Task: estimate the r2SCAN+rVV10 result for Sn on Se's site in MgZnSe2 (P-4m2) (an ordered alloy) (remark: this charge state isn't settled).
Answer: nearest-neighbour Sn–Se distance, charge state +4 2.79 Å, magnitude of the Sn displacement from its lattice site for defect charge +4 1.80 Å, nearest-neighbour Sn–Se distance, charge state +3 2.78 Å, magnitude of the Sn displacement from its lattice site for defect charge +3 1.40 Å, nearest-neighbour Sn–Zn distance, charge state +1 2.57 Å and magnitude of the Sn displacement from its lattice site for defect charge +1 0.54 Å